Simulation summary

According to r2SCAN+rVV10, the reaction H(g) + H* → H2(g) (abstraction by a radical) at a surface Si atom on H-covered Si(111) (1.15 nm² cell) has a zero-point correction to the reaction energy (from the separated reactants to the separated products) of 0.06 eV.